Simulation summary

a-Ti₀.₇Sc₀.₃O₁.₁₃N₀.₄₈ on top of GaN / r2SCAN with hybrid band edges (remark: a learned potential made the glass; this method failed a lab check: barrier for electrons) / conduction band discontinuity ΔEc (positive if higher in the insulator): 0.097 eV
interface of NiSi2(111) on Si(111), type A / HSE06 hybrid DFT (remark: an idealized interface; the same calculation in r2SCAN failed its lab check) / Schottky barrier height for electrons, φBn: 0.71 eV / p-type Schottky barrier height: 0.44 eV
monolayer PtSe2 on NbSe2 / r2SCAN+rVV10 with HSE06 band edges (remark: this method failed a lab check: a barrier's change between two contacts, against spectra) / ΦBn: 1.308 eV / ΦBp: 0.434 eV
interface between YAu and H-terminated diamond(110) / r2SCAN with HSE06 band edges (remark: this method failed its lab check) / ΦBn: 4.47 eV / ΦBp: 0.83 eV
Zr(101̄0)/YSF(0001) contact / r2SCAN+rVV10 with HSE06 band edges (remark: this method failed a lab check: a barrier's change between two metals on one substrate) / ΦBn: 0.50 eV / ΦBp: 3.04 eV
interface between Ho and Ga₂AsSb(001) / r2SCAN with HSE06 band edges (remark: this method failed a lab check: a barrier's change between two contacts on one III–V crystal; this method failed a lab check: a barrier's change between two nitrides or other such compounds on Si or Ge; 4f levels left out) / ΦBn: -0.11 eV / ΦBp: 0.53 eV
interface between Rh and AlN(0001̄) / r2SCAN with HSE06 band edges (remark: this method failed its lab check) / ΦBn: 3.48 eV / ΦBp: 2.13 eV
monoclinic MoO₂(010)/cubic ZrO₂(111) contact / r2SCAN+rVV10 with HSE06 band edges (remark: this method failed a lab check: a barrier's change between two metals on one substrate) / ΦBn: 2.19 eV / ΦBp: 2.81 eV
TiSi2 on 3C-SiC(001) / r2SCAN with HSE06 band edges (remark: this method failed its lab check) / ΦBn: 0.22 eV / ΦBp: 2.00 eV
interface between Gd₃Si₅ and Si(110), with Ca segregation / r2SCAN with HSE06 band edges (remark: this method failed its lab check; 4f levels left out) / ΦBn: 0.41 eV / ΦBp: 0.71 eV
ZrB12 on Si(111) / r2SCAN with HSE06 band edges (remark: this method failed its lab check) / ΦBn: 0.31 eV / ΦBp: 0.81 eV
interface between MgGa₂ and Si(001) / r2SCAN with HSE06 band edges (remark: this method failed its lab check) / ΦBn: 0.51 eV / ΦBp: 0.61 eV
a-Ba₀.₇Ta₀.₃O₁.₄₅ on top of Si₃Ge / r2SCAN with hybrid band edges (remark: a learned potential made the glass; this method failed its lab check) / conduction band discontinuity ΔEc (positive if higher in the insulator): 1.766 eV / valence band discontinuity ΔEv (positive if higher in the semiconductor): 2.428 eV
TiO(201̄)/MgSiAs₂(001) contact / r2SCAN+rVV10 with HSE06 band edges (remark: this method failed a lab check: a barrier's change between two metals on one substrate) / ΦBn: 1.06 eV / ΦBp: 0.70 eV
interface between Ba and F-terminated diamond(001) / r2SCAN with HSE06 band edges (remark: this method failed its lab check) / ΦBn: 0.28 eV / ΦBp: 5.01 eV
W₂C(101)/TbNiSb(110) contact / r2SCAN+rVV10 with HSE06 band edges (remark: this method failed a lab check: a barrier's change between two metals on one substrate; 4f levels left out) / ΦBn: 0.22 eV / ΦBp: 0.23 eV
MoSi₂(101)/SrAu₂O₄(112) contact / r2SCAN+rVV10 with HSE06 band edges (remark: this method failed a lab check: a barrier's change between two metals on one substrate) / ΦBn: 0.70 eV / ΦBp: 2.42 eV
a-Ga₀.₇La₀.₃O₁.₅ on top of WS₂ monolayer / r2SCAN with hybrid band edges (remark: a learned potential made the glass; this method failed its lab check) / conduction band discontinuity ΔEc (positive if higher in the insulator): 1.283 eV / valence band discontinuity ΔEv (positive if higher in the semiconductor): 1.693 eV
P63/mmc PdTe(10-10) on P-4m2 AlInAs2(112) [zincblende (110)] / r2SCAN+rVV10 with HSE06 band edges (remark: this method failed a lab check: a barrier's change between two metals on one substrate) / ΦBn: 0.89 eV / ΦBp: 0.51 eV
a-Ge₀.₉Ta₀.₁O₁.₇₆N₀.₂ on top of GaN / r2SCAN with hybrid band edges (remark: a learned potential made the glass; this method failed a lab check: barrier for electrons) / conduction band discontinuity ΔEc (positive if higher in the insulator): 1.118 eV
Sn_Ge at the TiGe₂(010)/Ge(001) interface, 1.24×10¹⁴/cm² / HSE06 hybrid DFT (remark: an idealized interface; the same calculation in r2SCAN failed its lab check) / Schottky barrier height for electrons, φBn: 0.62 eV / p-type Schottky barrier height: 0.13 eV
a-Si₀.₆Zr₀.₄O₂ on top of Si / r2SCAN with hybrid band edges (remark: a learned potential made the glass; this method failed its lab check) / conduction band discontinuity ΔEc (positive if higher in the insulator): 2.07 eV / valence band discontinuity ΔEv (positive if higher in the semiconductor): 4.562 eV
Pd₃B(110)/B(011̄2) contact / r2SCAN+rVV10 with HSE06 band edges (remark: this method failed a lab check: a barrier's change between two metals on one substrate) / ΦBn: 1.60 eV / ΦBp: 0.46 eV
interface between ZrH and α-Ga₂O₃(0001) / r2SCAN with HSE06 band edges (remark: this method failed its lab check) / ΦBn: 0.10 eV / ΦBp: 4.52 eV
R32 Ni3Se2(10-11) on C2/m AlNbO4(001) / r2SCAN+rVV10 with HSE06 band edges (remark: this method failed a lab check: a barrier's change between two metals on one substrate) / ΦBn: 0.73 eV / ΦBp: 4.38 eV
a-HfO₁.₂₂N₀.₅₂ on top of MoS₂ monolayer / r2SCAN with hybrid band edges (remark: a learned potential made the glass; this method failed its lab check) / conduction band discontinuity ΔEc (positive if higher in the insulator): 1.967 eV / valence band discontinuity ΔEv (positive if higher in the semiconductor): 0.253 eV
Fd-3m Ti2C(111) on P-3m1 BaMg2As2(0001) / r2SCAN+rVV10 with HSE06 band edges (remark: this method failed a lab check: a barrier's change between two metals on one substrate) / ΦBn: 0.20 eV / ΦBp: 1.37 eV
interface between PtSi and Si(001), with Ca segregation / r2SCAN with HSE06 band edges (remark: this method failed its lab check) / ΦBn: 0.45 eV / ΦBp: 0.67 eV
NiSi on InAs(110) / r2SCAN with HSE06 band edges (remark: this method failed a lab check: a barrier's change between two contacts on one III–V crystal; this method failed a lab check: a barrier's change between two nitrides or other such compounds on Si or Ge) / ΦBn: -0.47 eV / ΦBp: 0.72 eV
interface between AuAl₂ and ZnSe(001) / r2SCAN with HSE06 band edges (remark: this method failed a lab check: a barrier's change between two contacts on one III–V crystal; this method failed a lab check: a barrier's change between two nitrides or other such compounds on Si or Ge) / ΦBn: 0.82 eV / ΦBp: 1.47 eV
ZrSi₂(010)/AlGaN₂(100) [wurtzite (11-20)] contact / r2SCAN+rVV10 with HSE06 band edges (remark: this method failed a lab check: a barrier's change between two metals on one substrate) / ΦBn: 1.42 eV / ΦBp: 2.97 eV
interface between Bi and GaSb(001) / r2SCAN with HSE06 band edges (remark: this method failed a lab check: a barrier's change between two contacts on one III–V crystal; this method failed a lab check: a barrier's change between two nitrides or other such compounds on Si or Ge) / ΦBn: 0.36 eV / ΦBp: 0.18 eV [experiment: Bi on GaSb: Schottky barrier for electrons 0.2 eV (300 K, n-type, highest reported value)]